Calculated properties

Formula	Space group	Method	Result
Fe2Pd2Au	C2/m	r2SCAN	Vzz at the Au nucleus 11.9 ×10²¹ V/m²; Au quadrupolar asymmetry parameter ηQ 0.25; Au quadrupolar coupling constant CQ (absolute value) 157 MHz; highest NQR transition frequency for Au 79.3 MHz
MgIn2IrO6	R3	r2SCAN	Vzz at the Ir nucleus -31.3 ×10²¹ V/m²; Ir quadrupolar asymmetry parameter ηQ 0.22
Na6HgF12	R-3	r2SCAN	Vzz at the Hg nucleus 8.86 ×10²¹ V/m²; Hg quadrupolar asymmetry parameter ηQ 0.00
CdAu2Br8	C2/c	r2SCAN+rVV10	Vzz at the Au nucleus 2.12 ×10²¹ V/m²; Au quadrupolar asymmetry parameter ηQ 0.56; Au quadrupolar coupling constant CQ (absolute value) 28.1 MHz; highest NQR transition frequency for Au 14.8 MHz
Ba2RhZn	P63/mmc	r2SCAN+rVV10	Vzz at the Ba nucleus -3.66 ×10²¹ V/m²; Ba quadrupolar coupling constant CQ (absolute value) 20.9 MHz; highest NQR transition frequency for Ba 10.5 MHz; Vzz at the Rh nucleus 5.87 ×10²¹ V/m²
ScAgAu2Zn2	P-3m1	r2SCAN	Vzz at the Au nucleus 19.0 ×10²¹ V/m²; Au quadrupolar asymmetry parameter ηQ 0.00; Au quadrupolar coupling constant CQ (absolute value) 251 MHz; highest NQR transition frequency for Au 125 MHz
Pd7PtAu4	P-1	r2SCAN	Vzz at the Pt nucleus -6.66 ×10²¹ V/m²; Pt quadrupolar asymmetry parameter ηQ 0.26
AuNpI6	C2/m	r2SCAN+rVV10	Vzz at the Au nucleus 6.45 ×10²¹ V/m²; Au quadrupolar asymmetry parameter ηQ 0.56; Au quadrupolar coupling constant CQ (absolute value) 85.3 MHz; highest NQR transition frequency for Au 44.8 MHz
Mg3PtAl3Ge2	P-62m	r2SCAN	Vzz at the Pt nucleus 10.5 ×10²¹ V/m²; Pt quadrupolar asymmetry parameter ηQ 0.00
CaIr2O6	Pnma	r2SCAN	Vzz at the Ir nucleus -13.1 ×10²¹ V/m²; Ir quadrupolar asymmetry parameter ηQ 0.38
LaYIrGe2	C2/m	r2SCAN	Vzz at the Ir nucleus 39.9 ×10²¹ V/m²; Ir quadrupolar asymmetry parameter ηQ 0.08; Ir quadrupolar coupling constant CQ (absolute value) 786 MHz; highest NQR transition frequency for Ir 394 MHz
ZrPd6Pt2	P42/mnm	r2SCAN	Vzz at the Pt nucleus -6.92 ×10²¹ V/m²; Pt quadrupolar asymmetry parameter ηQ 0.22
TiFeIr4Zn2	P4/mmm	r2SCAN	Vzz at the Ir nucleus -3.03 ×10²¹ V/m²; Ir quadrupolar asymmetry parameter ηQ 0.24; Ir quadrupolar coupling constant CQ (absolute value) 59.8 MHz; highest NQR transition frequency for Ir 30.2 MHz
Mo3Rh2Pt2	P-1	r2SCAN	Vzz at the Pt nucleus 4.02 ×10²¹ V/m²; Pt quadrupolar asymmetry parameter ηQ 0.18
HfPt6Sn	P4/mmm	r2SCAN	Vzz at the Hf nucleus -0.50 ×10²¹ V/m²; Hf quadrupolar coupling constant CQ (absolute value) 40.9 MHz; highest NQR transition frequency for Hf 8.76 MHz
HgCr2O7	P32	r2SCAN+rVV10	Vzz at the Hg nucleus -47.1 ×10²¹ V/m²; Hg quadrupolar asymmetry parameter ηQ 0.28; Hg quadrupolar coupling constant CQ (absolute value) 440 MHz; highest NQR transition frequency for Hg 223 MHz
Ni7IrPt4	P-3m1	r2SCAN	Vzz at the Ir nucleus 9.03 ×10²¹ V/m²; Ir quadrupolar asymmetry parameter ηQ 0.00; Ir quadrupolar coupling constant CQ (absolute value) 178 MHz; highest NQR transition frequency for Ir 89.1 MHz
Cd2Os2O7	Fd-3m	r2SCAN	Vzz at the Os nucleus -2.28 ×10²¹ V/m²; Os quadrupolar asymmetry parameter ηQ 0.21; Os quadrupolar coupling constant CQ (absolute value) 47.4 MHz; highest NQR transition frequency for Os 23.9 MHz
Ca2ScIrO6	P21/c	r2SCAN	Vzz at the Ir nucleus -5.03 ×10²¹ V/m²; Ir quadrupolar asymmetry parameter ηQ 0.64; Ir quadrupolar coupling constant CQ (absolute value) 99.2 MHz; highest NQR transition frequency for Ir 52.8 MHz
SrCaAuGa	Amm2	r2SCAN	Vzz at the Au nucleus 33.2 ×10²¹ V/m²; Au quadrupolar asymmetry parameter ηQ 0.44; Au quadrupolar coupling constant CQ (absolute value) 439 MHz; highest NQR transition frequency for Au 226 MHz
Mg3Pt4B3	I-43d	r2SCAN	Vzz at the Pt nucleus 23.4 ×10²¹ V/m²; Pt quadrupolar asymmetry parameter ηQ 0.00
Sr2RhIrZn6	R-3m	r2SCAN	Vzz at the Ir nucleus -1.58 ×10²¹ V/m²; Ir quadrupolar asymmetry parameter ηQ 0.00; Ir quadrupolar coupling constant CQ (absolute value) 31.2 MHz; highest NQR transition frequency for Ir 15.6 MHz
Sr5PdAu2	I4/mcm	r2SCAN	Vzz at the Au nucleus -13.0 ×10²¹ V/m²; Au quadrupolar asymmetry parameter ηQ 0.34
RuPt4	I4/m	r2SCAN	Vzz at the Pt nucleus -3.91 ×10²¹ V/m²; Pt quadrupolar asymmetry parameter ηQ 0.99